1. Ru2CoAl3 (space group Fmmm): r2SCAN+rVV10+SOC (remark: doubtful) density of electronic states g(E) within roughly 0.4 eV on either side of the Fermi level 0.584 states/eV per atom
2. FeCo3Al2 (space group P4/mmm), Cu substituting for Co (8-fold site), 1 in 12: HSEsol (remark: doubtful: the cells may be in different spin or electronic states, so their differences needn't come from the stated change) density of electronic states g(E) within roughly 0.4 eV on either side of the Fermi level 0.226 states/eV per atom, spin polarisation in the vicinity of the Fermi level 18.06 %, total spin moment per cell 24.71 μB
3. Sc4PAsSb2 (space group P2/m), Se substituting for As, 1 in 4: HSE06 hybrid DFT density of electronic states g(E) within roughly 0.4 eV on either side of the Fermi level 0.159 states/eV per atom
4. Pd2CoNiSb8 (space group P-1): DFT-LDA density of electronic states g(E) within roughly 0.4 eV on either side of the Fermi level 0.482 states/eV per atom
5. ZrTi6N7 (space group I4/mmm): HSE12s density of electronic states g(E) within roughly 0.4 eV on either side of the Fermi level 0.338 states/eV per atom
6. Sc2ZrN3 (space group P-3m1), Pb substituting for Zr, 1 in 4: BEEF-vdW density of electronic states g(E) within roughly 0.4 eV on either side of the Fermi level 0.189 states/eV per atom
7. HfTaTi2Se8 (space group C2/m): r2SCAN+D3(BJ) density of electronic states g(E) within roughly 0.4 eV on either side of the Fermi level 0.395 states/eV per atom
8. Zn3CuS4 (space group P-43m): M11-L (remark: doubtful: the average over energy may be far from the value at the Fermi level itself, and can even change the other way) density of electronic states g(E) within roughly 0.4 eV on either side of the Fermi level 0.548 states/eV per atom
9. Fe3Co5Ni2 (space group Cm): DFT (PBEsol) density of electronic states g(E) within roughly 0.4 eV on either side of the Fermi level 1.228 states/eV per atom, spin polarisation in the vicinity of the Fermi level -32.65 %, highest spin moment of any atom 2.379 μB
10. YNb2Al4 (space group I4/mmm), neutral Al-on-Nb antisite defect, 28-atom cell: r2SCAN meta-GGA (remark: doubtful: the average over energy may be far from the value at the Fermi level itself, and can even change the other way) density of electronic states g(E) within roughly 0.4 eV on either side of the Fermi level 0.540 states/eV per atom
11. ZrTaCr2O8 (space group Cmmm), neutral Cr vacancy, 24-atom cell: MGGAC density of electronic states g(E) within roughly 0.4 eV on either side of the Fermi level 0.214 states/eV per atom, spin polarisation in the vicinity of the Fermi level 98.69 %, total spin moment per cell 4 μB, highest spin moment of any atom 2.446 μB
12. SrAgCuSi2 (space group I-4m2), Pb atom occupying a Si lattice site, 1 in 10: DFT (PBEsol) density of electronic states g(E) within roughly 0.4 eV on either side of the Fermi level 0.328 states/eV per atom
13. Sr2LaCu9 (space group C2/m), neutral La-on-Sr antisite defect, 36-atom cell: optPBE-vdW density of electronic states g(E) within roughly 0.4 eV on either side of the Fermi level 0.544 states/eV per atom
14. Zr2PtGe2 (space group P4/mbm), neutral Zr vacancy, 30-atom cell: vdW-DF-cx (remark: doubtful: the average over energy may be far from the value at the Fermi level itself, and can even change the other way) density of electronic states g(E) within roughly 0.4 eV on either side of the Fermi level 0.482 states/eV per atom
15. SrYSb (space group I4/mmm), P substituting for Sb, 25% P: DFT (PBEsol) density of electronic states g(E) within roughly 0.4 eV on either side of the Fermi level 1.027 states/eV per atom
16. BaOsO3 (space group Pm-3m), neutral Ba vacancy, 35-atom cell: DFT (PBEsol) density of electronic states g(E) within roughly 0.4 eV on either side of the Fermi level 0.674 states/eV per atom, spin polarisation in the vicinity of the Fermi level 1.57 %, highest spin moment of any atom 0.214 μB